First-principles data

Task: estimate the r²SCAN result for monoclinic NiPt (P2/m) (+3% axial strain along [001] at fixed cross-section).
Answer: total magnetic moment per atom 0.58 μ_B/atom
As measured, unstrained NiPt (disordered, Fm-3m) has a saturation moment per atom of 0.25 μB (disordered, vibrating sample magnetometer).